- NiPd2Se6 in C2/m: r2SCAN+rVV10 stiffness matrix element C46 -6.9 GPa
- FeSn2 in C2/m: r2SCAN meta-GGA stiffness matrix element C44 27.3 GPa, stiffness matrix element C55 25.3 GPa, stiffness matrix element C66 16.5 GPa, stiffness matrix element C15 -1.6 GPa, stiffness matrix element C25 1.6 GPa, stiffness matrix element C35 -8.8 GPa
- Sr4CuAu3 in Pmm2: r2SCAN meta-GGA stiffness matrix element C44 23.0 GPa, stiffness matrix element C55 19.7 GPa, stiffness matrix element C66 20.9 GPa
- La6Sb5As in C2/m: r2SCAN+rVV10 stiffness matrix element C44 49.4 GPa, stiffness matrix element C55 49.5 GPa, stiffness matrix element C66 36.1 GPa, stiffness matrix element C15 -18.8 GPa, stiffness matrix element C25 18.9 GPa, stiffness matrix element C35 0.0 GPa
- C8H20BNaO4 in P21212: r2SCAN+rVV10 stiffness matrix element C11 10.5 GPa, stiffness matrix element C12 7.6 GPa, stiffness matrix element C13 5.5 GPa, stiffness matrix element C22 14.6 GPa, stiffness matrix element C23 5.7 GPa, stiffness matrix element C33 37.4 GPa
- Y2Ga2Al3 in C2/m: r2SCAN meta-GGA stiffness matrix element C46 2.4 GPa
- TaNb2Pd in Cmmm: r2SCAN meta-GGA stiffness matrix element C11 240 GPa, stiffness matrix element C12 165 GPa, stiffness matrix element C13 170 GPa, stiffness matrix element C22 285 GPa, stiffness matrix element C23 125 GPa, stiffness matrix element C33 299 GPa
- MnInF3 in Ama2: r2SCAN+U (remark: elastically unstable) stiffness matrix element C44 1.6 GPa, stiffness matrix element C55 -3.4 GPa, stiffness matrix element C66 9.9 GPa